formula  symmetry  system  theory  volume [Å3/atom]
Mg4Zn3O7  R-3m, No. 166  ordered, space group R-3m, 43% unlike pairs  BLYP  10.2
Nb4GaC3  P63/mmc  -  DFT (PBEsol)  12.6
Hf3S2Se2Te2  P3m1, No. 156  -  r2SCAN+D3(BJ)  25.9
RhSnTe  P21/c, No. 14  at 1.5 GPa  DFT (r2SCAN)  22.3